With r2SCAN+rVV10, we obtain for NbP2Se8 (space group P-4n2) a hydrostatic pressure coefficient of the energy gap of -106 meV/GPa, a computed dE_g/d ln V of 1.60 eV, a computed dE_g^dir/d ln V of 1.57 eV and a modulus of hydrostatic compression of 15.2 GPa. Calculations on orthorhombic NaPdNp2S4 (space group Cmcm) with r²SCAN yield a volume per atom of 22.9 Å³ per atom. With r2SCAN+U+rVV10, we obtain for rhombohedral Mn3VCl8 (space group R-3m) a distance between the nearest vanadium and chlorine atoms of 2.50 Å and a distance between the nearest manganese and chlorine atoms of 2.53 Å. With r2SCAN+U shifted to the HSE06 gap, we obtain for monoclinic GeVMoO6 (space group Pc) a refractive index at 589 nm nearly parallel to a* of 1.16, a n (E ∥ b, λ = 589 nm) of 1.59 and a 589 nm refractive index for polarization 4° off the c-axis of 2.52. Calculations on monoclinic KTh2V3O12 (space group C2/c) with r²SCAN yield a K 3p orbital occupancy per atom of 6.0, a band center ε_3p − E_VBM of occupied K states of -10.93 eV, a Th 6d orbital occupancy per atom of 1.3, a band center ε_6d − E_VBM of occupied Th states of -3.06 eV, a Th 5f orbital occupancy per atom of 0.6 and a band center ε_5f − E_VBM of occupied Th states of -1.93 eV. With r²SCAN, we obtain for tetragonal NaAuC2 (space group P4/mmm) a band gap E_g neglecting spin-orbit coupling (r2SCAN) of 1.30 eV. With r2SCAN+rVV10, we obtain for rhombohedral FrBiSe2 (space group R-3m) a distance between the nearest bismuth and selenium atoms of 2.97 Å and a distance between the nearest francium and selenium atoms of 3.63 Å. With r2SCAN+rVV10, we obtain for trigonal HgAlTeI (space group P3m1) an energy separation ΔE to the next valence band of 0.00 eV.